DFT results

With HISS, we obtain for ordered In₂.₅Ga₀.₅S₄ (I4̄) (at 6 GPa) an electronic density of states near the Fermi level (within about 0.4 eV) of 0.087 states/eV per atom. With DFT-HSE06, we obtain for NaGaTe₂ (P3̄m1) (on the lattice of NaInTe2) a calculated min. direct gap of 0.857 eV. Calculations on InGa₂P₃ (Cmc2₁) (+2.4% biaxial strain in the (100) plane, other dimensions held) with DFT-HSE06 yield a calculated min. direct gap of 1.675 eV. With r2SCAN+D3(BJ)-ATM, we obtain for CdZrO3 (Pnma) (on the lattice of CaZrO3) a calculated band-gap energy of 3.10 eV.